DFT results

Compound & Symmetry & Functional & Remark & Result \\
\hline
GeSiO4 & I41md & r²SCAN & without LO-TO splitting & highest optical phonon frequency at Γ 914 cm⁻¹ \\
triclinic Ge1 Mg2 P1 Sb3 Si1 & P1 & r2SCAN+D3(BJ) & - & volume 27.7 Å³/atom \\